Simulation summary

ordered Sc₀.₅Ga₀.₅N (space group #156), neutral vacant nitrogen site (next to 3 Ga and 1 Sc), 36-atom cell by GGA-PBEsol -> average outward relaxation of the first-neighbor shell around the defect -0.023 Å, maximum host-atom displacement 0.148 Å
Si₂N₂O (space group #36), aluminum substituting for silicon, 1 in 12 by LDA (remark: doubtful) -> cell spin magnetic moment 0.000 Bohr magnetons, largest on-site spin moment 0.000 Bohr magnetons
K₂Rb₂OBr₂ (space group #44) by SevenNet-0 (machine-learned potential) -> B0 18 GPa
BAlSb₂ (space group #160), germanium substituting for boron, 1 in 7 by GGA-PBE -> average DOS within approximately ±0.4 eV of the Fermi level 0.132 states/eV per atom
ordered Si₀.₅Ge₀.₁₂₅Sn₀.₃₇₅ (space group #160), neutral tin-on-silicon antisite defect (next to 4 Si), 32-atom cell, from the pure elements by RPBE (remark: doubtful: it includes the strain energy of another functional's geometry) -> energy of formation 0.39 eV
wurtzite BN, (101̄0) slab, 11.0 Å film by RPBE -> ionization potential (IP) 6.33 eV
Ru₂YSi₂ (space group #139), neutral vacant ruthenium site, 25-atom cell, from the pure elements by PET-MAD-S 1.6 (machine-learned potential) -> energy of formation 2.54 eV
ordered W₀.₇₅Mo₀.₂₅ (space group #65), (010) slab, 6.7 Å film by GGA-PBE (remark: doubtful: it includes the strain energy of another functional's geometry) -> surface formation energy 3.30 J/m²
ordered BaSn₂.₅Ge₀.₅ (space group #38) by r²SCAN (remark: doubtful: it includes the strain energy of another functional's geometry) -> mixing energy relative to BaSn₃ and BaGe₃ in the P63/mmc structure 20.35 meV per atom
NiMnP (space group #62), (010) slab, 6.9 Å film by GGA-PBE -> average distance from each atom to its closest neighbor 2.262 Å, slab thickness between the outermost nuclei 5.425 Å, shortest interatomic distance d_min 2.186 Å
HfTiO4 (space group C2/m) by GGA-PBEsol (remark: doubtful) -> lattice parameter a 10.76 Å, c lattice constant 7.727 Å
Sc₂YLaO₆ (space group #146) by SevenNet-0 (machine-learned potential) -> stiffness matrix element C44 40.01 GPa, maximum zone-centre vibrational frequency of the computational cell 592.9 cm-1
Ti2N2ClBr (space group Pmm2), sheet, 2 layers by LDA (remark: doubtful) -> EA 5.66 eV
MoTaMg₂O₆ (space group #146), neutral vacant magnesium site (site 1 of 2), 40-atom cell by PW91 (remark: not the ground state) -> cell spin magnetic moment 10 Bohr magnetons, largest on-site spin moment 1.966 Bohr magnetons
tetradymite-type Sb2SeTe2 (space group R-3m), sheet, 1 layer by r²SCAN+D4 -> EA 4.13 eV
cubic NbC, (001) slab, 13.4 Å film by GGA-PBEsol -> vacuum work function 3.83 eV; vs measured: NbC (Fm-3m): work function = 3.8 eV
Zn₃O₂S (space group #44), (100) slab, 3.5 Å film by GGA-PBE -> average distance from each atom to its closest neighbor 1.954 Å, slab thickness between the outermost nuclei 3.275 Å, shortest interatomic distance d_min 1.890 Å
2H-CuInO2 (space group P63/mmc), (11-20) surface, 5.0 Å film by LDA+U -> EA 4.78 eV
La2ScInO6 (space group P21/c) by r²SCAN -> hole effective mass (harmonic mean over directions) 1.176 m_0
alpha-Si₃N₄ (space group #159), gallium substituting for silicon (site 2 of 2), 1 in 12 by GGA-PBEsol (remark: doubtful: the moment doesn't fit the electron count, so bands are partly filled on this k-mesh) -> cell spin magnetic moment 0.500 Bohr magnetons, largest on-site spin moment 0.080 Bohr magnetons
Sb₄SSeTe₄ (space group #8), ultrathin sheet, 1 layer by PBE0@PBE (remark: doubtful) -> EA 4.21 eV
K₂O₆BrCl (space group #160), selenium substituting for chlorine, 1 in 4 by r²SCAN+rVV10 -> substitution energy -1.57 eV
theta-Al₂O₃ (space group #12), (100) slab, 11.5 Å film by GGA-PBEsol -> ionization potential (IP) 6.98 eV
ordered ZnS₀.₅Se₀.₅ (space group #156), neutral vacant zinc site (next to 1 S and 3 Se), 36-atom cell by GGA-PBE (remark: doubtful: the moment doesn't fit the electron count, so bands are partly filled on this k-mesh) -> cell spin magnetic moment 0.750 Bohr magnetons, largest on-site spin moment 0.102 Bohr magnetons